{"formula": "Co4AsP3O4", "sg": "Cm, no. 8", "xc": "PET-MAD-S 1.6 (machine-learned potential)", "G_H [GPa]": 92.05, "E_Hill [GPa]": 231.4, "Poisson's ratio from the Hill-averaged bulk and shear moduli": 0.257, "longitudinal sound speed in the polycrystalline material [km/s]": 6.872, "v_t (polycrystal) [km/s]": 3.930, "θ_D^el [K]": 587.1}
{"formula": "TaMo3O8", "sg": "R-3, no. 148", "xc": "PBEsol+SOC", "DOS near E_F (about ±0.4 eV) [states/eV per atom]": 0.398, "largest atomic spin magnetic moment [μB]": 1.928, "maximum absolute local orbital moment [μB]": 0.074}
{"formula": "Sb3Te3O", "sg": "P63/m", "xc": "MACE-MPA-0 (machine-learned potential)", "elastic stiffness constant C44 [GPa]": 4.60, "Poisson's ratio from the Hill-averaged bulk and shear moduli": 0.364, "longitudinal sound speed in the polycrystalline material [km/s]": 2.935, "v_t (polycrystal) [km/s]": 1.357, "θ_D^el [K]": 145.0}
{"formula": "MgVCo4Ga2", "sg": "P4/mmm, no. 123", "xc": "LDA", "magnetic moment [Bohr magnetons per atom]": 0.00}
{"formula": "Lu3O4I", "sg": "P4/mmm, no. 123", "xc": "GGA-PBEsol", "G_H [GPa]": 26.39, "E_Hill [GPa]": 70.38, "elastic stiffness constant C11 [GPa]": 198.8, "elastic stiffness constant C12 [GPa]": 74.32, "elastic stiffness constant C13 [GPa]": 20.87}
{"formula": "W2VCo2Si4", "sg": "P3m1, no. 156", "xc": "TASK", "DOS near E_F (about ±0.2 eV) [states/eV per atom]": 0.239}
{"formula": "CsAuBr2", "sg": "P4/nmm, no. 129", "xc": "GGA-PBEsol", "directional harmonic mean hole mass ⟨1/m_h*⟩⁻¹ [m0]": 1.159}
{"formula": "C4F6", "sg": "R-3m, no. 166", "xc": "SCAN0", "calculated E_gap [eV]": 8.70}
{"formula": "V2Co3Ni3", "sg": "Pmmm, no. 47", "xc": "GAM", "remark": "doubtful", "DOS near E_F (about ±0.2 eV) [states/eV per atom]": 0.728, "spin polarisation near the Fermi level [%]": -90.03, "largest atomic spin magnetic moment [μB]": 1.052}
{"formula": "Ca3LaNP2", "sg": "Immm, no. 71", "xc": "GGA-PBEsol", "calculated E_gap [eV]": 0.47}
{"formula": "Fe3Co2Ni", "sg": "P-3m1", "xc": "EAM (force field)", "V/N [Å3/atom]": 11.4}
{"formula": "AgCu2PSe4", "sg": "P-42m, no. 111", "xc": "GGA-PBEsol", "theoretical density [g/cm3]": 4.397, "average distance from each atom to its closest neighbor [Å]": 2.348, "lattice parameter a [Å]": 5.786, "c-axis lattice parameter [Å]": 6.562, "P-site bond length averaged over the 4 nearest neighbours [Å]": 2.245}
{"formula": "Zr2FeSi3", "sg": "P6_3/mmc, no. 194", "xc": "LDA", "DOS near E_F (about ±0.4 eV) [states/eV per atom]": 0.663}
{"formula": "InGaTe3", "sg": "P6_1, no. 169", "xc": "r²SCAN", "m_e* [m0]": 0.49}
{"formula": "Hf2WPt", "sg": "P4/mmm", "xc": "BEEF-vdW", "V/N [Å3/atom]": 18.4}
{"formula": "AgMnF3", "sg": "Pm-3m, no. 221", "xc": "PET-OMat-S (machine-learned potential)", "G_H [GPa]": 18.19, "E_Hill [GPa]": 50.30, "elastic stiffness constant C11 [GPa]": 119.7, "elastic stiffness constant C12 [GPa]": 47.22, "elastic stiffness constant C44 [GPa]": 11.03, "Poisson's ratio from the Hill-averaged bulk and shear moduli": 0.383}